At the PBE0-D3(BJ)//ωB97X-D3(BJ) level, the gas-phase ion-pair formation e⁻ + AlMe2(OiPr) → AlMe(OiPr)⁺ + CH3⁻ + e⁻ (remark: not checked against measurements) shows a thermodynamic threshold (T = 0 K) of 9.79 eV.
According to DFT (r2SCAN), O_i in a-In-Ga-Zn-O (In:Ga:Zn = 1:2:1) (at a site where it rests at charge 0 as a peroxide ion, with O bonded to In at 2.11 Å, Zn at 2.11 Å, and O bonded to Ga at 1.85 Å, In at 2.32 Å, Fermi level at the conduction band minimum, against ½O2) (remark: a learned potential made the glass; not checked against measurements, and a related check on crystals missed; one site in one model) has an energy required to form the defect in charge state 0 of 1.04 eV and an energy required to form the defect in charge state -2 of -1.16 eV.
At the transition-state theory on RPBE//r²SCAN+rVV10 level, the reaction SiH4(g) → SiH3* + H* (dissociative adsorption; SiH3 goes to the N atom and H to the In atom) at two bonded surface atoms (bare In and bare N) on clean InN(10-10) (1.61 nm² cell) (remark: r2SCAN+rVV10 missed its lab check on barriers) shows a log₁₀ of the rate of crossing the barrier from the gas, per free site, in s⁻¹, at p = 1 Torr and T = 400 °C of 0.4, a log₁₀ of the rate of crossing the barrier from the gas, per free site, in s⁻¹, at p = 1 Torr and T = 550 °C of 0.9 and a log₁₀ of the rate of crossing the barrier from the gas, per free site, in s⁻¹, at p = 1 Torr and T = 700 °C of 1.3.
At the LAK on r²SCAN geometries level, an O atom (bonded to 1 In, 1 Ga and 1 Zn; 3.24 Å from the defect) at an O vacancy holding two H (charge +2; as one H on metal and a hydroxyl; the missing O was bonded to 2 Ga and 1 Zn; nearest metals Ga at 1.8 Å, Zn at 1.9 Å, Ga at 2.0 Å, Ga at 3.2 Å and Ga at 3.4 Å) in amorphous multicomponent oxide with In, Ga and Zn cations in a mole ratio of 1:1:4 (remark: such values missed their lab check; a learned potential made the glass) shows a C_Q(¹⁷O) of 5.05 MHz.
At the DFT (r2SCAN) level, H(i) migration in cubic Sc2O3 (path: the lowest for long-range travel, charge +1) (remark: not checked against measurements) shows an energy barrier to migration with the cell volume changed hydrostatically by -1.5% of 0.934 eV, an energy barrier to migration with the cell volume changed hydrostatically by +1.5% of 0.907 eV, an Em at -2% biaxial (001) in-plane strain, most favourable orientation of 0.896 eV, an Em at +2% biaxial (001) in-plane strain, most favourable orientation of 0.850 eV, a migration energy at -1% strain under uniaxial stress along [110], most favorable orientation of 0.923 eV and a migration energy at +1% strain under uniaxial stress along [110], most favorable orientation of 0.907 eV.
At the HISS level, an As DB with one Al, one Ga and one In back bond near the Al2O3/As-terminated In0.5Ga0.5As(001) interface (1.0 Å into the In0.5Ga0.5As from interface 2, the lower As-terminated (001) face of In0.5Ga0.5As against Al2O3, total charge 0, reaction: As-H + HF → As-F + H2) (remark: one path at one site in one model; an end point may not be fully relaxed; more than one step, with one saddle converged; not checked against measurements) shows a TS energy vs. isolated neutral passivated site + HF(g) of 1.12 eV.
At the rev-vdW-DF2//r²SCAN+rVV10 level, the etch step (*Ge)GeF3 + HF(g) → *GeH + GeF4(g) (HF breaking the last Ge-Ge back bond; once the site has reacted with 2 F2) on germanium (100) surface in the 2×1 reconstruction with one fluorine atom at each end of every dimer (supercell cross-section 1.28 nm²) (remark: r2SCAN+rVV10 missed its lab check on barriers; a higher saddle may lie on the way) shows an activation energy Ea with respect to the adsorbed reactant state of 1.95 eV and a barrier height relative to the separated reactants of 1.40 eV.
According to CCSD(T)//ωB97X-D3(BJ), the reaction Si(CF3)Cl2(g) + e⁻ → Si(CF3)Cl⁺(g) + Cl(g) + 2e⁻ (remark: not checked against measurements) has a thermodynamic threshold (T = 0 K) of 12.78 eV.
At the DFT (r2SCAN) level, P substituting for Ru at the Σ3 (111)[1-10] symmetric tilt grain boundary in CsCl-type RuAl (substituting for Ru 1.2 Å from the boundary plane, one solute atom per 0.62 nm²) (remark: not checked against measurements) shows a solute binding energy relative to a substitutional site in bulk RuAl, negative if bound of -1.79 eV.
At the ωB97M-V/SMD//B3LYP-D4 with no outer waters level, aqueous [Cd(C2H2N3)(H2O)5]⁺ (octahedral, singlet, ligand bound by 1 ring N; ligand, in any protonation state: 1,2,4-triazole) shows a partial charge on Cd from IAO population analysis of 1.57 e, an intrinsic atomic orbital charge on the 1,2,4-triazole ligand of -0.77 e, an IAO charge per coordinated H2O (avg.) of 0.04 e and an intrinsic atomic orbital (IAO) charge of the most positive hydrogen of 0.431 e.
According to HSE06 on r²SCAN geometries, a Zn atom (neighbours O at 1.82 and 1.97 Å; nearest metal Ga at 2.58 Å; 1.52 Å from the defect) with the most spin in its sphere at an O vacancy (charge +1; the missing O was bonded to 1 Ga and 2 Zn; nearest metals Zn at 1.5 Å, Ga at 2.0 Å, Zn at 2.8 Å, Ga at 3.0 Å and Zn at 3.1 Å) in amorphous Ga-Zn oxide (Ga:Zn = 2:1) (remark: not checked against measurements; a learned potential made the glass; the isotropic part lacks core polarization; this form is never the stable one in HSE06) has a ⁶⁷Zn Fermi contact coupling constant of 399 MHz, a ⁶⁷Zn hyperfine tensor eigenvalue closest to zero of 384 MHz, a ⁶⁷Zn hyperfine principal value (intermediate in magnitude) of 391 MHz and a ⁶⁷Zn HFC tensor principal value of greatest magnitude of 423 MHz.
At the r²SCAN ΔSCF on r²SCAN+rVV10 geometries level, a surface Ga atom (bonded to 4 O; 4.7 Å below the adsorbate-free surface's top heavy atom) beside intact adsorbed TaCl5 on amorphous InGaZnO4 with 6.9 OH per nm² (coverage 0.86 per nm²) (remark: its lab check passed, but had no case like this; one small patch, and a learned potential made the glass; the surface is metastable, as it has a lower form; its calibration, in a metal, may not carry over; at best metastable, as a reacted form is lower; a bond of the surface opens) shows a Ga 2p3/2 core-electron binding energy (CEBE) from the adsorbate-free substrate's vacuum level on a scale anchored to one measured line of 1121.57 eV.
At the transition-state theory on ωB97M-V//r²SCAN+rVV10 level, the reaction [CHO2]* + Mo(CO)6 → [CHO2]Mo(CO)5* + CO at a full inhibitor layer of HCOOH (bound by HCOOH + OH* → CHO2* + H2O; 4.1 per nm²) on a-SiO2 with an OH site density of 4.1 sites/nm² (surface cell area 1.45 nm², p = 10 Pa) (remark: not checked against measurements; from a constrained structure, not a true saddle; one patch of a glass that a learned potential made; the slab has a lower form; with estimated vibrations) shows an Arrhenius activation energy for reaction from the adsorbed state (250 °C) of 1.33 eV, a log10(k/s⁻¹) from the adsorbed state at 250 °C of 0.1, a log10(k_−1/s⁻¹) for the reverse step at 250 °C of 6.6 and a base-10 logarithm of the reactive sticking coefficient, 250 °C of -11.9.
At the harmonic transition-state theory on RPBE//rev-vdW-DF2 level, the cleavage of adsorbed SiH3I into adsorbed SiH3 and one I adatom on the Si-terminated (021) face of TiSi2 in the C49 structure (lattice constants ordered a < c < b) (remark: it probably has a faster way to split; the saddle is mainly another motion than the bond's breaking; further bonds break past the saddle) shows a log10(k_rev/s⁻¹) at 300 °C, per site at unit coverages of 0.6 and a log10 of the reactive sticking probability at 300 °C of -7.7.
At the HSE06 on r²SCAN+rVV10 geometries level, zinc-blende-type Al0.67Sc0.33N alloyed with Y at a cation fraction of 12.5% (relaxed lattice parameters and positions (zero stress), one Al26Sc16Y6N48 SQS, no configurational averaging) (remark: not checked against measurements) shows a ΔE_VBM with respect to the wurtzite phase (aligned at anion sites) of -0.04 eV and a ΔCBM vs. wurtzite, anion alignment of -0.67 eV.
At the r²SCAN+rVV10 level, wurtzite GaN with Mg on 16.7% of the cation sites and Si on 16.7% of the cation sites ((0001) film at -2% biaxial strain, one quasi-random Ga32Mg8Si8N48 cell) shows a crystal volume per cation-sublattice site of 21.58 Å3, an axial ratio c/a of 1.670, an average internal parameter u of 0.3728 and an average in-plane stress (positive = tensile, negative = compressive) of -9.1 GPa.
At the r²SCAN on r²SCAN+rVV10 geometries level, a C atom (in CH3O3S; bonded to 3 H and S) of reacted MeSO3H (split into CH3O3S (on Ru) and H (on O)) on Ru(0001), with a quarter layer of O in hcp hollows (2×2) (coverage 0.99 per nm²) (remark: other products may be lower; the hole is probably overscreened in this small cell) shows a Bader charge on C in the core-hole state, including the charge of the hole of -1.19 e and a ΔN_Bader of the adsorbate (core-hole state minus ground state, overestimates charge transfer) of 0.44.
At the r²SCAN-D4//ωB97X-D3(BJ) level, the reactant complex of the gas-phase abstraction CuI + H → Cu + HI (doublet) (remark: not checked against measurements) shows an enthalpy change from the free reactants at 298 K of -161.7 kJ/mol.
At the DFT (r2SCAN) level, an In atom (bonded to 4 O at 1.99 to 2.17 Å) in amorphous In-Ga-Zn oxide (In:Ga:Zn = 3:2:1) (defect-free, quenched sample 2) (remark: such values missed their lab check, which had only other elements; a learned potential made the glass) shows a ¹¹⁵In quadrupolar coupling constant C_Q of -341 MHz and an electric field gradient asymmetry parameter of 0.81.
At the r²SCAN on r²SCAN+rVV10 geometries level, a free-standing (11-20) film of 4 cation layers cut from α (corundum, R-3c) Ga2O3 (indexed on a 5.0 × 5.0 × 13.4 Å cell, bare) (remark: not checked against measurements; it may have no barrier to the lower form; only metastable) shows a surface energy σ (mean of both faces) of 1.66 J m-2, an energy relative to the bulk β (C2/m) phase of 528.7 meV per cation and an unsigned vacuum potential jump ΔV_vac between opposite faces of 0.28 eV.
At the ωB97X-D3(BJ) level, gaseous TaOI (name: iodooxotantalum) (remark: a ground state's spin is unsure) shows a Ta–O separation of 1.699 Å, a Ta–I separation of 2.630 Å and an I–Ta–O angle of 117 deg.
According to r²SCAN+rVV10, polar o-HfO2 with 12.5% of the cations replaced by Bi and 3.12% of the O sites left vacant as compensation (zero stress, single Hf28Bi4O62 SQS, single domain, axis 1 ∥ long axis, axis 3 ∥ P (fluorite reference)) (remark: not checked against measurements) has an elastic stiffness C44 of 85 GPa, an elastic stiffness C55 of 57 GPa and an elastic stiffness C66 of 105 GPa.
At the optB88-vdW//rev-vdW-DF2 level, NHNH(ads) on Mo(111) (remark: the same calculation in rev-vdW-DF2 missed its lab check on binding energies) shows an adsorption free energy in the harmonic approximation at 200 °C and 10 Pa of -1.72 eV, an adsorption free energy in the harmonic approximation at 300 °C and 10 Pa of -1.46 eV and an adsorption free energy in the harmonic approximation at 400 °C and 10 Pa of -1.21 eV.
At the scalar-relativistic CCSD(T) level, an isolated Pd⁰–Pb⁰ atom pair (head-on impact, CM-frame energies, lowest electronic state obtained) (remark: not checked against measurements) shows a distance of closest approach r0 at E = 300 eV of 1.014 Å and a distance of closest approach r0 at E = 1000 eV of 0.759 Å.